[PBE+D4] H4MgZnO4 (C2/m, No. 12) (remark: doubtful): orientationally averaged effective hole mass (harmonic average) = 1.335 m₀
[DFT (PBEsol)] GeSi9 (Cm, No. 8), Al dopant on a Si site (AlSi) (site 1 of 9), 1 in 27: calculated highest occupied to lowest unoccupied eigenvalue gap = 0.000 eV
[DFT (PBEsol)] Ti6CP5 (P2/m, No. 10), O dopant on a P site (OP) (site 2 of 3), 10% O: a-axis length = 5.877 Å, cell length b = 3.342 Å, lattice constant c = 8.341 Å, average distance from the dopant site to its 6 nearest neighbors = 2.273 Å, relative change in volume per atom = -3.359 %
[DFT-LDA] NbMoS4 (Cm): density of electronic states g(E) within roughly 0.2 eV on either side of the Fermi level = 0.537 states/eV per atom